DFT results

Calculations on W on Ga's site in wurtzite GaN (P63mc) with r2SCAN with HSE06 band edges (remark: spin-orbit coupling matters here, and is left out; less sure for a partly filled d or f shell; the host's gap may be too narrow) yield a (+1/+2) charge transition level above the VBM of 1.93 eV and a (+1/+2) charge transition level below the CBM of 1.28 eV.
Calculations on an adatom of S on free-standing monolayer GeS (puckered) with r2SCAN+rVV10 (remark: such values missed their lab check) yield a (0/+1) charge transition level above the VBM of -0.23 eV, a (0/+1) charge transition level below the CBM of 2.21 eV, an ε(+1/0) − E_vac of -5.57 eV, a (−1/0) charge transition level above the VBM of 1.91 eV, a (−1/0) charge transition level below the CBM of 0.07 eV and an ε(0/-1) − E_vac of -3.43 eV.